First-principles data

| Compound | Theory | Remark | Result |
|---|---|---|---|
| InGaAs2 channel with an a-Al0.6Sc0.4O1.5 dielectric | dielectric-dependent PBE0 | a learned potential made the glass; this method failed its lab check | theoretical Eg,ins 6.516 eV |
| Cu2SnTe3 (121)/Ta2O5 (100) junction | r2SCAN+rVV10 | - | shortest distance across the interface 2.19 Å; interface dipole 0.26 eV |
| I-42d CuAlTe2(110) on F-43m CuI(110) | r2SCAN+rVV10 | not checked against measurements | band offset VBM(film) − VBM(substrate) 0.16 eV; band offset CBM(film) − CBM(substrate) 0.19 eV |
| IrO2 on ZnO(10-10) | r2SCAN with HSE06 band edges | this method failed its lab check | n-type barrier height 0.98 eV; p-type barrier height 1.52 eV |
| AlSb0.875As0.125/Ga0.4375Al0.5625Sb heterojunction grown on GaSb(001) | HSE06 + SOC | - | band offset CBM(second layer) − CBM(first layer) -0.012 eV; band offset VBM(first layer) − VBM(second layer) -0.264 eV; theoretical band gap Eg of the first layer 1.508 eV; theoretical band gap Eg of the second layer 1.232 eV |
| MgS/ZnSe heterojunction grown on ZnS0.25Se0.75(001) | HSE06 + SOC | - | band offset CBM(second layer) − CBM(first layer) -0.530 eV; band offset VBM(first layer) − VBM(second layer) -1.702 eV; theoretical band gap Eg of the first layer 4.562 eV; theoretical band gap Eg of the second layer 2.330 eV |
| LaGa2 (0001)/MgSiN2 (010) junction | r2SCAN+rVV10 | - | shortest distance across the interface 2.32 Å; interface dipole -0.40 eV |
| R-3 Y6WO12(11-20) on Pbca PdSe2(001) | r2SCAN+rVV10 | - | work of interfacial separation 0.54 J/m^2; shortest distance across the interface 2.94 Å; interface dipole -0.66 eV |
| Ca (111)/rock salt-structured HfC (001) | r2SCAN+rVV10 | - | work of separation (WoS) 1.63 J/m^2; work of adhesion Wad (at most 2γ_metal) 1.12 J/m^2; contact angle 0 degrees; film–substrate separation 2.46 Å |
| Fddd TiGe2(001) on I4/mmm Ca2ZnN2(001) | r2SCAN+rVV10 | - | shortest distance across the interface 1.89 Å; interface dipole 2.84 eV |
| PtS (100)/CaAgAs (0001) heterostructure | r2SCAN+rVV10 with HSE06 band edges | - | band offset VBM(film) − VBM(substrate) -0.96 eV |
| LaNbO4 (010)/ferroelectric orthorhombic HfO2 (210) heterostructure | r2SCAN+rVV10 with HSE06 band edges | - | band offset VBM(film) − VBM(substrate) -0.10 eV; band offset CBM(film) − CBM(substrate) -0.88 eV |
| P-6m2 MoP(10-10) on Fm-3m MgS(100) | r2SCAN+rVV10 with HSE06 band edges | this method failed a lab check: a barrier's change between two metals on one substrate | n-type barrier height 1.91 eV; p-type barrier height 1.92 eV |
| Ga2AsP (112) [zincblende (110)]/ZnGeP2 (110) heterostructure, lattice match 3 | r2SCAN+rVV10 with HSE06 band edges | not checked against measurements | band offset VBM(film) − VBM(substrate) 0.24 eV; band offset CBM(film) − CBM(substrate) 0.14 eV |
| Hf3Os gate electrode on a-ZrO2 | r2SCAN | a learned potential made the glass | vacuum work function of the separated metal slab 3.557 eV; work of separation with slabs frozen at the interface geometry 4.178 J/m^2 |
| ScAu/3C-SiC (001) contact | r2SCAN with HSE06 band edges | this method failed its lab check | n-type barrier height 0.12 eV; p-type barrier height 2.10 eV |
| Fe2P on 3C-SiC(001) | r2SCAN with HSE06 band edges | this method failed its lab check | n-type barrier height 0.47 eV; p-type barrier height 1.75 eV |
| GaN channel with an a-Mg2Pr2O5 dielectric | r2SCAN | a learned potential made the glass | mass density of the insulator 5.057 g/cm³; gate dielectric optical permittivity ε_opt 3.679 |
| YGa2 (11-20)/PrH2 (110) junction | r2SCAN+rVV10 | - | work of interfacial separation 1.31 J/m^2; shortest distance across the interface 2.45 Å; contact potential difference Φ(film) − Φ(substrate) 2.57 eV |
| monolayer MoSTe stacked on monolayer phosphorene | HSE06 with r2SCAN's spin-orbit shift | - | theoretical band gap Eg of the bottom layer 1.554 eV; theoretical band gap Eg of the top layer 1.490 eV |
| F-43m CuCl(110) on P-4m2 Ga2AsP(112) [zincblende (110)], fit 2 | r2SCAN+rVV10 with HSE06 band edges | not checked against measurements | band offset VBM(film) − VBM(substrate) -0.49 eV; band offset CBM(film) − CBM(substrate) 0.12 eV |
| Zn0.4375Cd0.5625S0.5625Te0.4375/GaAs0.4375P0.1875Sb0.375 heterojunction grown on InP(110) | HSE06 + SOC | this method failed a lab check: barrier for electrons | band offset CBM(second layer) − CBM(first layer) -0.029 eV |
| BaSi/Si (110) contact, with interfacial Al | r2SCAN | - | specific interface energy γi 0.52 J/m^2 |
| TiO2 (110) (P42/mnm)/TlInTe2 (211) heterostructure | r2SCAN+rVV10 with HSE06 band edges | - | band offset VBM(film) − VBM(substrate) -2.97 eV; band offset CBM(film) − CBM(substrate) -0.51 eV |